Simulation summary

| Formula | Case | Functional | Remark | Result |
|---|---|---|---|---|
| amorphous-phase Ga2O3 | O atom (bonded to 3 Ga; 2.68 Å from the defect) at interstitial H (charge -1; as H on metal; nearest metals Ga at 1.7 Å, Ga at 1.9 Å, Ga at 2.8 Å, Ga at 3.2 Å and Ga at 3.3 Å) | LAK on r2SCAN geometries | such values missed their lab check; a learned potential made the glass; usually not the lowest form at this charge | quadrupole coupling C_Q of ¹⁷O 4.41 MHz |
| a-InZnO (In:Zn = 1:3) | O atom (neighbours Zn at 1.95 Å (which has 3 O), Zn at 1.98 Å (4 O), Zn at 2.10 Å (3 O), In at 2.22 Å (6 O), Zn at 2.41 Å (4 O); 2.23 Å from the defect) at an O vacancy with one H 3.7 Å away (charge -1; as H on metal; the missing O was bonded to 4 Zn; the metals nearest to the vacant site are Zn at 1.3 Å, Zn at 1.7 Å, Zn at 1.7 Å, Zn at 2.8 Å and In at 3.3 Å) | LAK on r2SCAN geometries | such values missed their lab check; a learned potential made the glass; it may ionize in a larger cell; metals trap two of the electrons, and in HSE06 such forms are almost never as stable as charge +1; includes a lasting rearrangement of the glass; the sign means little, as η is near 1 | quadrupole coupling C_Q of ¹⁷O -1.90 MHz; field-gradient asymmetry η 0.74 |